Simulation summary

CaCu2O3 (space group Pmmn)
functional: HISS
theoretical bandgap: 0.00 eV

W2Co3Cu (space group R-3m)
functional: AM05
theoretical bandgap: 0.00 eV